Relaxed structures from a DFT study of an ordered monolayer of the amine C18H39N (R-NH2 → RNH2*, R = octadecyl) on bare Pd(111)

They can include metastable forms, forms that only their symmetry keeps from distorting, and reference structures, such as a clean host or a free molecule. Many lattices were held, and may come from another functional. Learned potentials proposed many of the starting structures, and made any amorphous part.

A slab (18 C, 39 H, 1 N and 12 Pd atoms), relaxed in rev-vdW-DF2 with the first 6 atoms held:
70
Lattice="-4.1264 2.3824 0 0 -4.7647 0 0 0 54" pbc="T T F"
Pd -2.751 -3.176 1
Pd 0 -3.176 1
Pd -1.375 -0.794 1
Pd -1.375 -3.97 3.246
Pd -2.751 -1.588 3.246
Pd 0 -1.588 3.246
Pd -1.396 -2.373 5.509
Pd -2.761 -0.011 5.508
Pd -0.026 -0.006 5.502
Pd -0.047 -3.182 7.766
Pd -1.429 -0.797 7.838
Pd -2.795 1.572 7.759
H -0.255 -1.253 10.033
N -1.191 -0.823 10.022
H -2.348 -2.525 10.298
H -1.1 0.158 10.306
C -2.152 -1.576 10.84
H -3.108 -1.019 10.823
H -0.698 -2.354 12.23
C -1.682 -1.846 12.268
H -2.844 1.113 12.505
H -1.514 -0.89 12.8
C -2.659 -2.711 13.06
H -3.64 -2.199 13.119
H -1.183 -3.542 14.401
C -2.168 -3.041 14.469
H -3.309 -0.097 14.698
H -1.989 -2.102 15.027
C -3.125 0.838 15.262
H -4.108 1.34 15.342
H -1.626 -0.001 16.577
C -2.614 0.493 16.66
H -3.739 -1.338 16.882
H -2.434 -3.338 17.228
H -0.42 -2.294 17.538
C -3.559 -0.406 17.451
H -2.055 -1.247 18.76
C -3.043 -0.754 18.846
H -0.04 -0.204 19.066
H -2.863 0.178 19.416
C -3.986 -1.655 19.637
H -0.848 -3.544 19.722
H -2.487 -2.502 20.949
C -3.474 -2.006 21.032
H -0.481 -1.451 21.248
H -3.293 -1.075 21.603
C -0.297 -0.521 21.82
H -1.282 -0.021 21.903
H -2.929 1.012 23.134
C -3.915 1.509 23.216
H -0.921 -2.703 23.429
H -3.735 -2.326 23.789
C -0.74 -1.772 24.001
H -1.725 -1.275 24.084
H -3.375 -0.243 25.318
C -0.233 -2.125 25.399
H -1.366 -3.952 25.616
H -0.05 -1.194 25.968
C -1.191 -3.017 26.183
H -2.177 -2.517 26.249
H -3.847 -1.481 27.53
C -0.706 -3.36 27.591
H -1.837 -0.42 27.807
H -0.533 -2.427 28.158
C -1.676 0.52 28.367
H -2.662 1.018 28.408
H -0.228 -0.312 29.774
C -1.204 0.203 29.784
H -1.918 -0.446 30.316
H -1.083 -3.639 30.376

A slab (18 C, 39 H, 1 N and 12 Pd atoms), relaxed in rev-vdW-DF2 with the first 6 atoms held:
70
Lattice="-4.1264 2.3824 0 0 -4.7647 0 0 0 54" pbc="T T F"
Pd -2.751 -3.176 1
Pd 0 -3.176 1
Pd -1.375 -0.794 1
Pd -1.375 -3.97 3.246
Pd -2.751 -1.588 3.246
Pd 0 -1.588 3.246
Pd -0.011 -4.745 5.502
Pd -1.375 -2.374 5.507
Pd -2.773 0.008 5.509
Pd -2.764 -3.131 7.76
Pd -0.028 -3.129 7.836
Pd -1.396 -0.754 7.764
H -3.172 -1.519 10.038
N -4.014 -0.927 10.021
H -0.69 -3.879 10.308
H -3.122 0.93 10.291
H -0.682 -1.548 10.811
C -3.847 0.287 10.834
H -2.451 -0.574 12.235
C -3.383 0.026 12.266
H -2.403 -2.829 12.487
H -0.003 -2.977 12.799
C -3.126 1.311 13.048
H -4.06 1.904 13.097
H -1.669 0.468 14.403
C -2.597 1.07 14.46
H -1.597 -1.791 14.66
H -3.32 0.452 15.026
C -2.311 -2.412 15.235
H -3.24 -1.813 15.308
H -0.83 -3.266 16.559
C -1.753 -2.659 16.636
H -0.739 -0.76 16.822
H -2.468 -3.274 17.214
C -1.447 -1.379 17.407
H -2.371 -0.775 17.494
H -4.073 0.15 18.711
C -0.87 -1.629 18.799
H -3.981 -2.113 18.981
H -1.577 -2.247 19.385
C -0.561 -0.348 19.568
H -1.485 0.256 19.655
H -3.186 1.187 20.876
C -4.111 1.789 20.961
H -3.1 -1.075 21.138
H -0.69 -1.211 21.549
C -3.806 -1.692 21.727
H -0.605 -3.473 21.812
H -2.305 -2.538 23.036
C -3.229 -1.934 23.12
H -2.214 -0.034 23.298
H -3.936 2.215 23.709
C -2.921 -0.65 23.885
H -3.846 -0.047 23.969
H -1.422 -1.494 25.199
C -2.348 -0.893 25.28
H -1.336 -3.758 25.465
H -3.056 -1.511 25.865
C -2.051 0.393 26.046
H -2.978 0.995 26.111
H -0.567 -0.428 27.394
C -1.501 0.164 27.453
H -0.507 -2.695 27.643
H -2.214 -0.453 28.031
C -1.229 -3.307 28.214
H -2.161 -2.713 28.253
C -0.709 -3.536 29.632
H -3.89 -1.722 29.624
H -0.521 -2.584 30.155
H -1.434 0.654 30.232

A slab (18 C, 39 H, 1 N and 12 Pd atoms), relaxed in rev-vdW-DF2 with the first 6 atoms held:
70
Lattice="-4.1264 2.3824 0 0 -4.7647 0 0 0 54" pbc="T T F"
Pd -2.751 -3.176 1
Pd 0 -3.176 1
Pd -1.375 -0.794 1
Pd -1.375 -3.97 3.246
Pd -2.751 -1.588 3.246
Pd 0 -1.588 3.246
Pd -0.014 -4.749 5.501
Pd -1.378 -2.382 5.516
Pd -2.772 0.002 5.502
Pd -0.045 -3.141 7.832
Pd -1.41 -0.767 7.764
Pd -2.792 1.609 7.762
N -3.968 -0.948 10.007
H -3.91 -1.975 10.052
H -3.031 -0.563 10.171
H -1.845 -3.081 10.503
H -0.815 -1.685 10.841
C -0.862 -2.788 10.917
C -0.72 -3.257 12.365
H -0.769 0.401 12.385
H -2.688 -0.748 12.489
H -1.598 -2.904 12.94
C -3.572 -0.421 13.069
H -3.536 0.686 13.085
H -3.52 -2.07 14.462
C -3.467 -0.964 14.494
H -1.315 -0.865 14.654
H -0.226 -3.024 15.075
C -2.202 -0.551 15.237
H -2.152 0.554 15.291
H -2.173 -2.24 16.587
C -2.117 -1.135 16.646
H -4.092 1.337 16.814
H -3.004 -0.822 17.229
C -0.852 -0.739 17.401
H -0.8 0.364 17.471
H -0.825 -2.446 18.73
C -0.767 -1.342 18.802
H -2.741 1.123 18.963
H -1.652 -1.034 19.391
H -3.571 -2.235 19.633
C -3.626 1.427 19.556
H -3.589 -0.287 20.876
C -3.535 0.816 20.953
H -1.383 -3.867 21.113
H -0.293 -1.264 21.545
C -2.266 1.203 21.706
H -2.209 -2.459 21.782
H -2.229 -0.508 23.03
C -2.175 0.595 23.105
H -0.021 -4.085 23.267
H -3.059 0.899 23.697
C -0.907 -3.777 23.856
H -0.853 -2.673 23.925
H -0.87 -0.714 25.195
C -0.816 0.39 25.26
H -2.79 -1.907 25.417
H -1.7 0.7 25.848
C -3.673 -1.593 26.006
H -3.619 -0.488 26.06
C -3.574 -2.171 27.417
H -3.626 1.489 27.37
H -1.423 -2.083 27.562
H -0.326 -4.235 28.009
C -2.301 -1.756 28.148
H -2.249 -0.652 28.175
H -2.237 -3.408 29.576
C -2.208 -2.305 29.57
H -1.274 -1.993 30.065
H -3.049 -1.95 30.188

A slab (36 C, 78 H, 2 N and 28 Pd atoms), relaxed in rev-vdW-DF2 with the first 14 atoms held:
144
Lattice="-9.6282 2.3824 0 0 -4.7647 0 0 0 54" pbc="T T F"
Pd -5.502 -3.176 1
Pd -2.751 -3.176 1
Pd 0 -3.176 1
Pd -6.877 -0.794 1
Pd -4.126 -0.794 1
Pd -1.375 -0.794 1
Pd -8.253 1.589 1
Pd -1.375 -3.97 3.246
Pd -8.253 -1.588 3.246
Pd -5.502 -1.588 3.246
Pd -2.751 -1.588 3.246
Pd 0 -1.588 3.246
Pd -6.877 0.795 3.246
Pd -4.126 0.795 3.246
Pd -9.619 -2.374 5.51
Pd -6.863 -2.385 5.535
Pd -4.139 -2.381 5.488
Pd -1.359 -2.387 5.491
Pd -8.26 -0.005 5.518
Pd -5.511 0.017 5.52
Pd -2.751 -0.009 5.47
Pd -2.757 -3.17 7.703
Pd -4.119 -0.785 7.748
Pd -1.403 -0.791 7.746
Pd -0.016 -3.15 7.839
Pd -6.885 -0.78 7.792
Pd -8.261 1.598 7.782
Pd -5.511 -3.175 7.876
H -4.141 -2.486 9.894
H -2.006 -4.19 9.985
N -0.066 -3.404 10.007
N -5.021 -3.007 10.032
H -9.101 -1.865 9.999
H -6.423 -1.493 10.293
H -9.161 -0.258 10.436
H -4.781 0.824 10.385
C -1.344 -3.666 10.705
H -7.234 0.768 10.721
H -1.815 -2.691 10.927
C -5.96 -2.284 10.914
C -7.02 1.542 11.488
H -7.96 -2.663 11.628
H -5.414 -1.791 11.747
H -0.626 -0.674 11.671
H -3.121 -0.687 11.878
C -1.17 0.248 11.959
C -2.487 -0.159 12.62
H -0.532 -3.995 12.697
H -7.885 -0.85 12.745
H -5.705 0.335 12.751
C -6.644 0.918 12.836
H -3.054 0.744 12.925
H -8.714 0.589 13.348
C -7.756 0.033 13.398
H -1.685 -1.955 13.513
H -6.433 -3.03 13.554
H -4.186 -2.036 13.842
C -2.253 -1.058 13.835
C -3.523 -1.504 14.554
H -1.596 -0.53 14.553
H -8.736 -2.223 14.723
C -7.533 -0.428 14.84
H -6.571 -0.972 14.915
H -4.09 -0.613 14.891
H -0.001 -3.167 15.233
H -2.676 -3.303 15.407
C -8.665 -1.317 15.357
H -7.434 0.46 15.495
H -5.169 -3.379 15.805
C -3.234 -2.409 15.752
C -4.487 -2.856 16.504
H -2.556 -1.883 16.452
H -0.071 -1.156 16.668
C -8.51 -1.738 16.818
H -5.04 -1.964 16.857
H -7.544 -2.264 16.951
H -0.985 -4.491 17.169
C -0.019 -0.253 17.307
H -3.633 0.103 17.34
H -8.454 -0.834 17.457
C -4.185 0.996 17.694
H -6.122 0.033 17.753
H -3.5 -3.247 18.39
C -5.436 0.552 18.451
H -1.063 -2.481 18.606
H -5.985 1.446 18.806
C -9.507 1.706 18.769
H -8.539 1.184 18.909
H -1.981 -1.058 19.117
C -1.013 -1.581 19.251
H -4.59 -1.257 19.286
H -9.46 -2.157 19.41
C -5.138 -0.362 19.64
H -7.078 -1.319 19.696
H -4.452 0.157 20.337
C -6.393 -0.8 20.394
H -2.048 -3.82 20.556
C -0.868 -2.012 20.71
H -6.94 0.097 20.745
H -9.527 -0.15 20.844
H -2.968 -2.397 21.066
C -1.998 -2.918 21.197
H -5.552 -2.609 21.239
H -0.819 -1.111 21.354
H -8.042 -2.669 21.631
C -6.102 -1.712 21.587
C -7.362 -2.148 22.334
H -5.42 -1.192 22.288
H -3.032 -0.382 22.514
C -1.844 -3.342 22.658
H -7.912 -1.25 22.677
H -0.874 -3.862 22.787
H -3.941 -3.722 23.037
C -2.972 0.519 23.157
H -6.527 0.813 23.193
H -1.791 -2.439 23.297
C -7.082 1.71 23.532
H -9.02 0.749 23.553
H -6.41 -2.532 24.239
C -8.351 1.274 24.264
H -4.011 -1.702 24.483
C -2.804 0.091 24.615
H -8.907 2.172 24.596
H -1.837 -0.438 24.731
H -4.899 -0.27 25.017
C -3.934 -0.802 25.126
H -7.523 -0.525 25.141
H -2.734 -3.773 25.255
H -0.386 -2.989 25.452
C -8.089 0.369 25.469
C -9.37 -0.074 26.176
H -7.432 0.895 26.19
H -5.033 -3.003 26.477
H -0.311 -1.56 26.488
C -3.756 -1.236 26.581
H -2.806 -1.794 26.681
H -5.867 -1.537 27.043
C -4.916 -2.093 27.09
H -8.542 -1.865 27.108
H -3.65 -0.338 27.218
C -9.113 -0.964 27.391
H -0.425 -3.679 27.858
H -4.763 -2.41 28.134
H -8.528 -0.429 28.158

A slab (36 C, 78 H, 2 N and 28 Pd atoms), relaxed in rev-vdW-DF2 with the first 14 atoms held:
144
Lattice="-9.6282 2.3824 0 0 -4.7647 0 0 0 54" pbc="T T F"
Pd -5.502 -3.176 1
Pd -2.751 -3.176 1
Pd 0 -3.176 1
Pd -6.877 -0.794 1
Pd -4.126 -0.794 1
Pd -1.375 -0.794 1
Pd -8.253 1.589 1
Pd -1.375 -3.97 3.246
Pd -8.253 -1.588 3.246
Pd -5.502 -1.588 3.246
Pd -2.751 -1.588 3.246
Pd 0 -1.588 3.246
Pd -6.877 0.795 3.246
Pd -4.126 0.795 3.246
Pd -6.858 -2.377 5.519
Pd -4.112 -2.392 5.518
Pd -1.381 -2.389 5.489
Pd -8.231 -0.009 5.487
Pd -5.509 -0.015 5.537
Pd -2.749 0.008 5.517
Pd -9.616 2.366 5.471
Pd -9.601 -0.806 7.702
Pd -1.332 -0.802 7.749
Pd -8.244 1.576 7.748
Pd -5.474 -3.178 7.789
Pd -2.713 -3.201 7.84
Pd -4.097 -0.8 7.788
Pd -6.845 -0.782 7.878
H -8.227 -1.474 9.891
N -2.672 -2.972 10.011
H -3.296 -2.153 10.025
H -0.746 -2.145 9.979
N -7.347 -0.955 10.034
H -5.949 -2.472 10.289
H -3.172 -3.765 10.425
H -7.584 -0.021 10.388
C -1.396 -2.679 10.703
H -5.131 0.025 10.72
H -0.905 -3.642 10.93
C -6.41 -1.682 10.914
C -5.35 -0.746 11.488
H -4.411 -1.308 11.634
H -6.956 -2.178 11.745
H -2.139 -0.91 11.658
H -9.27 1.514 11.861
C -1.581 -1.823 11.952
C -0.269 -1.396 12.608
H -4.489 -3.113 12.73
H -2.212 -2.35 12.693
H -6.668 0.463 12.744
C -5.728 -0.117 12.833
H -9.321 0.092 12.92
H -3.659 0.221 13.347
C -4.619 0.775 13.391
H -1.081 -4.362 13.485
H -5.937 -0.93 13.556
H -8.209 -1.888 13.815
C -0.511 -0.488 13.815
C -8.87 -2.416 14.531
H -1.166 -1.013 14.538
H -3.654 -1.715 14.695
C -4.845 -3.516 14.826
H -5.81 -2.977 14.897
H -8.301 1.462 14.873
H -2.749 -3.144 15.212
C -3.718 -2.617 15.335
H -0.091 -2.996 15.375
H -4.939 0.367 15.491
C -9.159 -1.504 15.724
H -7.226 -0.533 15.766
H -0.207 -4.41 16.428
C -7.906 -1.052 16.47
H -2.691 -0.383 16.63
C -3.872 -2.189 16.794
H -7.351 -1.942 16.828
H -4.84 -1.667 16.927
H -1.769 -1.805 17.135
C -2.738 -1.283 17.275
H -8.756 0.759 17.297
H -3.921 -3.089 17.438
C -8.206 -0.134 17.655
H -6.266 0.823 17.707
H -8.892 -0.65 18.355
C -6.954 0.31 18.409
H -1.7 -3.809 18.556
C -2.875 -0.853 18.735
H -6.407 -0.584 18.768
H -3.845 -0.337 18.876
H -0.772 -0.459 19.071
H -7.796 -2.64 19.236
C -1.743 0.059 19.206
H -2.913 -1.752 19.381
H -5.307 -2.579 19.636
C -7.248 1.23 19.593
C -5.99 -3.092 20.34
H -7.932 0.717 20.297
H -0.714 -2.454 20.493
C -1.885 -4.267 20.664
H -5.442 0.777 20.695
H -2.856 -3.752 20.799
H -9.413 -1.485 21.009
C -0.757 -3.352 21.14
H -6.829 -1.28 21.176
H -1.926 -0.399 21.313
C -6.277 -2.174 21.528
H -4.336 -1.216 21.558
H -6.955 -2.689 22.236
C -5.014 -1.732 22.266
H -9.361 1.273 22.444
C -0.909 -2.92 22.599
H -4.463 -2.627 22.615
H -1.882 -2.404 22.728
H -8.441 -0.144 22.966
H -5.848 0.079 23.112
C -9.413 0.374 23.089
H -0.957 -3.82 23.243
C -5.294 -0.817 23.458
H -3.357 0.145 23.485
H -5.97 -1.335 24.166
C -4.029 -0.377 24.194
H -8.379 -2.162 24.405
H -3.474 -1.274 24.532
C -9.576 0.804 24.547
H -0.915 -1.053 24.668
H -7.478 1.173 24.926
C -8.445 1.702 25.047
H -4.867 -3.342 25.057
H -0.009 -2.478 25.19
H -2.383 -3.248 25.41
C -4.304 0.529 25.393
C -3.036 -3.788 26.121
H -4.97 0.004 26.106
H -7.334 -0.864 26.385
H -2.466 0.084 26.439
C -8.604 -2.633 26.506
H -9.554 -2.078 26.621
H -6.488 -2.33 26.931
H -3.891 -2.005 27.041
C -7.438 -1.775 26.998
H -8.699 1.232 27.142
C -3.325 -2.904 27.333
H -2.398 -2.57 27.826
H -7.57 -1.462 28.045
H -3.927 -3.445 28.082

A slab (36 C, 78 H, 2 N and 28 Pd atoms), relaxed in rev-vdW-DF2 with the first 14 atoms held:
144
Lattice="-9.6282 2.3824 0 0 -4.7647 0 0 0 54" pbc="T T F"
Pd -5.502 -3.176 1
Pd -2.751 -3.176 1
Pd 0 -3.176 1
Pd -6.877 -0.794 1
Pd -4.126 -0.794 1
Pd -1.375 -0.794 1
Pd -8.253 1.589 1
Pd -1.375 -3.97 3.246
Pd -8.253 -1.588 3.246
Pd -5.502 -1.588 3.246
Pd -2.751 -1.588 3.246
Pd 0 -1.588 3.246
Pd -6.877 0.795 3.246
Pd -4.126 0.795 3.246
Pd -9.608 -2.371 5.522
Pd -6.86 -2.391 5.517
Pd -4.127 -2.393 5.488
Pd -1.354 -2.387 5.493
Pd -8.252 -0.008 5.529
Pd -5.5 0.006 5.517
Pd -2.737 -0.012 5.472
Pd -2.735 -3.186 7.719
Pd -4.086 -0.813 7.738
Pd -5.493 -3.207 7.838
Pd -6.854 -0.811 7.788
Pd -1.371 -0.795 7.751
Pd -8.235 1.582 7.791
Pd -9.592 -0.8 7.861
H -1.339 -2.599 9.842
N -5.3 -3.021 10.001
N -0.409 -3.018 10.01
H -4.876 -2.082 9.995
H -3.747 0.326 10.031
H -0.558 -3.974 10.354
H -6.249 -2.941 10.38
H -8.783 1.003 10.365
C -4.46 0.783 10.75
H -7.422 -0.969 10.861
C -9.236 0.176 10.948
H -5.114 -0.027 11.117
H -3.092 -2.492 11.468
C -8.157 -0.654 11.63
H -0.268 -1.76 11.722
C -3.691 -3.326 11.89
H -2.07 0.005 11.898
H -8.617 -1.58 12.033
H -6.902 0.956 12.385
H -4.394 -2.868 12.611
C -2.763 0.473 12.626
C -7.473 0.092 12.778
H -5.79 -1.259 12.947
H -3.354 -0.358 13.057
H -1.378 -2.773 13.297
H -8.246 0.525 13.443
C -6.55 -0.8 13.61
C -1.969 -3.602 13.733
H -0.323 -0.242 13.814
H -7.139 -1.643 14.022
H -5.246 0.767 14.345
H -2.676 -3.124 14.44
C -1.042 0.233 14.511
C -5.845 -0.07 14.753
H -4.206 -1.473 14.924
H -1.632 -0.595 14.949
H -9.294 -0.617 15.177
H -6.603 0.397 15.412
C -0.277 -3.81 15.619
C -4.942 -0.979 15.589
H -8.276 1.922 15.783
H -5.548 -1.796 16.028
H -1.002 -3.307 16.291
H -3.587 0.57 16.262
C -9.01 -2.345 16.448
C -4.196 -0.243 16.703
H -2.568 -1.659 16.88
H -9.62 1.607 16.888
H -7.653 -0.797 17.118
H -4.929 0.257 17.366
C -3.298 -1.152 17.543
C -8.266 -1.606 17.56
H -6.64 -3.018 17.754
H -3.908 -1.959 17.993
H -9.003 -1.101 18.215
H -1.931 0.397 18.197
C -7.377 -2.512 18.408
C -2.545 -0.408 18.647
H -0.915 -1.821 18.84
H -7.99 1.444 18.852
H -6.029 -0.954 19.072
H -3.275 0.103 19.305
C -6.639 -1.764 19.517
C -1.651 -1.313 19.496
H -5.004 -3.166 19.718
H -2.264 -2.119 19.944
H -0.301 -4.517 20.157
H -7.379 -1.26 20.17
C -5.746 -2.663 20.37
C -0.908 -0.564 20.603
H -8.895 0.421 20.801
H -6.355 1.291 20.814
H -4.41 -1.094 21.034
H -1.646 -0.061 21.26
C -5.015 -1.908 21.479
C -0.009 -1.461 21.455
H -3.366 -3.294 21.684
H -0.615 -2.274 21.9
H -8.308 -2.268 22.119
H -5.759 -1.409 22.131
C -4.115 -2.8 22.334
C -8.907 1.678 22.564
H -7.244 0.307 22.774
H -4.718 1.147 22.775
H -2.8 -1.218 23.008
H -0.025 -0.209 23.217
C -3.396 -2.041 23.449
C -8.001 0.794 23.421
H -1.721 -3.395 23.649
H -8.597 -0.029 23.859
H -6.696 -2.381 24.097
H -4.147 -1.555 24.101
C -2.486 -2.927 24.3
C -7.295 1.563 24.538
H -3.076 -3.764 24.722
H -5.619 0.213 24.784
H -1.231 -1.313 25.011
H -8.055 -2.709 25.175
C -1.79 -2.172 25.433
C -6.394 0.694 25.415
H -0.079 -3.481 25.575
H -6.987 -0.134 25.849
H -5.138 -2.451 26.101
H -2.554 -1.736 26.106
C -0.837 -3.043 26.252
C -5.714 -3.288 26.539
H -1.395 -3.898 26.676
H -3.994 0.159 26.794
H -9.196 0.962 26.975
H -6.491 -2.821 27.174
C -0.138 -2.276 27.375
C -4.794 0.614 27.402
H -9.063 -0.535 27.93
H -5.353 -0.206 27.881
H -0.87 -1.878 28.097
H -4.313 -3.561 28.198

A slab (18 C, 39 H, 1 N and 16 Pd atoms), relaxed in rev-vdW-DF2 with the first 8 atoms held:
74
Lattice="2.7509 4.7647 0 -2.7509 4.7647 0 0 0 54" pbc="T T F"
Pd 0 1.589 1
Pd -1.375 3.971 1
Pd 1.376 3.971 1
Pd 0 6.354 1
Pd 0 3.177 3.246
Pd -1.375 5.559 3.246
Pd 1.376 5.559 3.246
Pd 0 7.942 3.246
Pd 0.007 0.014 5.516
Pd -1.366 2.385 5.507
Pd 1.371 2.382 5.515
Pd 0.008 4.767 5.499
Pd -1.358 3.975 7.772
Pd 1.394 3.976 7.777
Pd 0.017 6.355 7.756
Pd 0.034 1.587 7.85
H -1.131 2.324 9.946
N -0.312 1.7 9.994
H 2.103 5.528 10.245
H 1.226 3.038 10.461
H -0.508 5.543 10.492
C 0.691 2.203 10.952
C -1.075 5.89 11.382
H 0.179 2.606 11.849
H -1.637 5.01 11.76
H 0.46 7.248 12.088
H 1.43 4.922 12.289
C -0.146 6.406 12.483
C 0.782 5.347 13.08
H -0.758 6.839 13.299
H 0.171 4.5 13.452
H -0.52 1.99 13.863
H -2.244 4.45 14.001
C 1.649 5.882 14.221
C 2.609 4.846 14.806
H 0.993 6.271 15.025
H 2.03 3.979 15.18
H -1.447 6.271 15.559
H -0.398 3.983 15.722
C -2.022 5.401 15.935
C -1.054 4.375 16.524
H 0.078 1.032 16.739
H -1.627 3.502 16.896
H 0.377 5.809 17.288
H 1.438 3.525 17.444
C -0.193 4.934 17.657
C 0.779 3.911 18.247
H -0.85 5.321 18.46
H 0.208 3.035 18.615
H 2.197 5.354 19.019
H 0.529 7.845 19.16
C 1.635 4.471 19.383
C -0.133 8.218 19.965
H 0.975 4.847 20.189
H -0.696 7.334 20.325
H -1.475 4.898 20.749
H -0.379 2.631 20.891
C -2.035 4.011 21.107
C -1.052 2.996 21.691
H 0.051 9.147 21.911
H 1.139 6.871 22.042
H 0.34 4.446 22.494
H -1.301 6.95 22.635
C -0.216 3.553 22.844
C 0.769 2.542 23.431
H -0.89 3.915 23.644
H 0.214 1.648 23.777
H 2.149 3.993 24.247
H 0.525 6.486 24.406
C 1.594 3.1 24.592
C -0.18 6.844 25.174
H 0.909 3.456 25.384
H -0.715 5.961 25.564
H 0.411 7.269 26.001

A slab (18 C, 39 H, 1 N and 16 Pd atoms), relaxed in rev-vdW-DF2 with the first 8 atoms held:
74
Lattice="-5.5019 0 0 0 -4.7647 0 0 0 54" pbc="T T F"
Pd -2.751 -3.176 1
Pd 0 -3.176 1
Pd -4.126 -0.794 1
Pd -1.375 -0.794 1
Pd -4.126 -3.97 3.246
Pd -1.375 -3.97 3.246
Pd -2.751 -1.588 3.246
Pd 0 -1.588 3.246
Pd -4.117 -2.384 5.519
Pd -1.367 -2.401 5.482
Pd -5.49 -0.016 5.503
Pd -2.756 -0.018 5.516
Pd -5.492 -3.2 7.76
Pd -2.709 -3.195 7.765
Pd -1.348 -0.821 7.752
Pd -4.089 -0.823 7.855
N -4.364 -0.714 10.016
H -5.345 -0.407 9.999
H -3.331 -3.675 10.158
H -1.802 -0.95 10.338
H -4.347 -1.669 10.39
C -3.528 -4.551 10.808
C -2.21 -0.42 11.229
H -1.5 -4.372 11.473
H -4.087 -4.21 11.706
H -0.463 -2.436 12.069
H -2.961 -2.228 12.193
C -2.31 -1.364 12.428
C -0.945 -1.874 12.895
H -0.285 -1.006 13.096
H -2.803 -0.835 13.269
H -4.608 -3.735 13.854
H -1.636 -3.647 13.932
C -1.016 -2.754 14.143
C -5.146 -3.194 14.658
H -4.532 -2.298 14.878
H -1.547 -2.205 14.946
H -3.302 -0.287 15.599
H -0.324 -0.214 15.68
C -5.213 -4.082 15.901
C -3.838 -4.517 16.409
H -3.226 -3.621 16.631
H -0.248 -3.544 16.708
H -1.991 -1.623 17.33
H -4.514 -1.54 17.429
C -3.896 -0.646 17.648
C -2.519 -1.088 18.144
H -1.902 -0.195 18.363
H -4.425 -0.11 18.461
H -0.671 -2.963 19.06
H -3.193 -2.875 19.166
C -2.574 -1.983 19.383
C -1.196 -2.427 19.876
H -0.578 -1.535 20.094
H -3.099 -1.446 20.198
H -4.858 -4.316 20.791
H -1.876 -4.212 20.898
C -1.252 -3.322 21.114
C -5.378 -3.772 21.605
H -4.753 -2.882 21.817
H -1.774 -2.783 21.93
H -3.548 -0.905 22.535
H -0.563 -0.783 22.635
C -5.438 -4.66 22.848
C -4.064 -0.347 23.343
H -3.435 -4.224 23.542
H -0.456 -4.115 23.661
H -2.205 -2.22 24.312
H -4.746 -2.109 24.396
C -4.123 -1.217 24.599
C -2.742 -1.651 25.09
H -2.12 -0.777 25.344
H -4.644 -0.66 25.4
H -2.809 -2.289 25.985

A slab (18 C, 39 H, 1 N and 16 Pd atoms), relaxed in rev-vdW-DF2 with the first 8 atoms held:
74
Lattice="2.7509 4.7647 0 -2.7509 4.7647 0 0 0 54" pbc="T T F"
Pd 0 1.589 1
Pd -1.375 3.971 1
Pd 1.376 3.971 1
Pd 0 6.354 1
Pd 0 3.177 3.246
Pd -1.375 5.559 3.246
Pd 1.376 5.559 3.246
Pd 0 7.942 3.246
Pd -1.364 2.381 5.514
Pd 1.373 2.378 5.518
Pd -2.741 4.774 5.512
Pd 0.008 4.766 5.5
Pd -1.353 3.97 7.777
Pd 1.399 3.975 7.766
Pd 0.024 6.351 7.774
Pd 0.04 1.587 7.856
N -0.201 1.577 10.023
H 1.529 6.446 10.046
H 0.536 3.52 10.239
H 0.021 0.621 10.323
H -0.397 6.491 10.393
C 0.468 2.603 10.856
C -0.899 6.907 11.295
H -0.31 7.791 11.607
H -0.153 2.828 11.746
H -1.431 4.958 12.112
H 1.07 5.083 12.158
C -0.923 5.888 12.438
C 0.466 5.533 12.969
H -1.535 6.291 13.269
H 0.992 6.466 13.258
H -0.098 3.654 13.889
H -0.322 8.55 13.88
C 0.437 4.584 14.168
C 1.826 4.228 14.697
H -0.162 5.039 14.981
H 2.355 5.157 14.99
H 1.267 2.337 15.591
H 1.039 7.234 15.593
C 1.798 3.266 15.884
C 0.436 7.672 16.412
H 1.196 3.707 16.702
H -1.785 3.836 16.709
H -0.35 1.145 17.307
H -0.122 5.778 17.299
C 0.408 6.706 17.596
C 1.796 6.347 18.125
H -0.426 2.51 18.426
H -0.196 7.144 18.414
H 1.232 4.452 19.007
H -1.746 4.579 19.02
C 1.763 5.378 19.307
C -2.352 5.016 19.838
H 1.159 5.817 20.125
H -1.822 5.942 20.141
H -0.394 3.245 20.745
H -0.166 7.884 20.716
C 0.362 8.81 21.019
C -1.004 3.686 21.558
H 2.504 4.483 21.834
H -0.477 4.614 21.858
H 1.18 6.557 22.441
H 0.95 1.92 22.489
C -1.047 2.722 22.743
C 0.334 2.367 23.295
H -1.662 3.162 23.552
H 0.859 3.295 23.595
H -0.243 0.483 24.186
H -0.453 5.362 24.243
C 0.286 1.408 24.486
C -1.079 5.823 25.026
H -0.325 1.859 25.29
H -0.552 6.726 25.377
H -1.135 5.118 25.87
